Simulation summary

| Crystal | Symmetry | Theory | Result |
|---|---|---|---|
| rhombohedral RbAsF₆ (rubidium hexafluoroarsenate(V)) | R3̄ | r2SCAN | hole eff. mass (ab plane) 22 m_0; hole effective mass along c 34 m_0 |
| Li2SrBr4 | C2/m | r²SCAN+rVV10 | mh at 3° to the (100) plane normal 1.2 m_0; b-axis hole mass mh,b 2.2 m_0; hole effective mass at 3° from the c axis 9.2 m_0 |
| monoclinic Cs₃RbK₂Cl₆ | C2/m | r²SCAN+rVV10 | hole effective mass at 18° from the c axis 5.5 m_0; mh at 18° to the (100) plane normal 6.1 m_0; b-axis hole mass mh,b 6.8 m_0 |
| tetragonal Ag₂CdGeTe₄ | I4̄ | r²SCAN+rVV10 | hole eff. mass (ab plane) 0.53 m_0; hole effective mass along c 0.44 m_0 |
| orthorhombic Sr₂FeAlO₅ | Cmc2₁ | r²SCAN+U | effective hole mass parallel to a 2.2 m_0; hole effective mass along c 7.1 m_0; b-axis hole mass mh,b 14 m_0 |
| orthorhombic CaCrPa₂O₈ | Cmmm | r2SCAN | effective hole mass parallel to a 6.5 m_0; b-axis hole mass mh,b 25 m_0; hole effective mass along c 36 m_0 |
| ZrSeS | Pmn21 | r²SCAN+rVV10 | effective hole mass parallel to a 0.24 m_0; b-axis hole mass mh,b 0.65 m_0; hole effective mass along c 0.78 m_0 |
| monoclinic Na₃SiTe₃ | P2₁/c | r²SCAN+rVV10 | b-axis hole mass mh,b 1.4 m_0; mh at 5° to the (100) plane normal 2.2 m_0; hole effective mass at 5° from the c axis 5.8 m_0 |
| tetragonal Ag₅PdF₈ | I4̄ | r2SCAN | hole eff. mass (ab plane) 7.3 m_0; hole effective mass along c 6.4 m_0 |
| trigonal CsIn(SO₄)₂ | P3̄ | r2SCAN | hole eff. mass (ab plane) 6.0 m_0; hole effective mass along c 3.4 m_0 |
| orthorhombic V₂O(PO₄)₂ | Pnma | r²SCAN+U | b-axis hole mass mh,b 13 m_0; hole effective mass along c 31 m_0; effective hole mass parallel to a 39 m_0 |
| triclinic C₂₁H₁₆O₂S | P1 | r²SCAN+rVV10 | effective mass of holes at 18° to the b-axis 20 m_0; mh at 28° to the (100) plane normal 35 m_0 |
| triclinic C₁₇H₁₁NO | P1̄ | r²SCAN+rVV10 | valence-band hole effective mass at an angle of 9° to a 4.7 m_0; hole mass 13° off the (010) normal 6.5 m_0 |
| triclinic FrBrCl₃ | P1 | r²SCAN+rVV10 | mh at 6° to the (100) plane normal 1.7 m_0; effective mass of holes at 5° to the b-axis 8.4 m_0 |
| monoclinic Sn(SeO₃)₂ (stannic selenite) | P2₁/c | r2SCAN | valence-band hole effective mass at an angle of 10° to a 2.6 m_0; b-axis hole mass mh,b 3.1 m_0; hole effective mass at 10° from the c* axis 5.3 m_0 |
| orthorhombic RaLa₂Cr₂TiO₉ | Cmmm | r²SCAN+U | effective hole mass parallel to a 3.2 m_0; hole effective mass along c 4.6 m_0; b-axis hole mass mh,b 7.4 m_0 |
| orthorhombic TlAgThSe₃ | Cmcm | r²SCAN+rVV10 | effective hole mass parallel to a 0.97 m_0; b-axis hole mass mh,b 1.8 m_0; hole effective mass along c 3.1 m_0 |
| trigonal Cs₂KBi₂Br₉ | P3̄m1 | r²SCAN+rVV10 | hole eff. mass (ab plane) 2.0 m_0; hole effective mass along c 0.74 m_0 |
| orthorhombic Tl₂PaTaO₈ | Cmmm | r2SCAN | effective hole mass parallel to a 0.36 m_0; hole effective mass along c 3.1 m_0; b-axis hole mass mh,b 13 m_0 |
| orthorhombic KUTaO₆ | Imma | r2SCAN | b-axis hole mass mh,b 1.8 m_0; hole effective mass along c 2.3 m_0; effective hole mass parallel to a 3.8 m_0 |
| monoclinic YCrF₇ | P2₁/c | r²SCAN+U | valence-band hole effective mass at an angle of 3° to a 9.9 m_0; b-axis hole mass mh,b 18 m_0 |
| TbDy2YN4 | P2/m | r2SCAN | b-axis hole mass mh,b 0.48 m_0; effective mass of holes in a direction inclined at 8° to [101] 0.50 m_0; effective mass of holes in a direction inclined at 8° to [101̄] 0.51 m_0 |
| tetragonal BaPr₂MnS₅ | I4/mcm | r2SCAN | hole eff. mass (ab plane) 3.5 m_0; hole effective mass along c 1.7 m_0 |
| trigonal RbScCr₂O₈ | P3̄m1 | r2SCAN | hole eff. mass (ab plane) 1.9 m_0; hole effective mass along c 49 m_0 |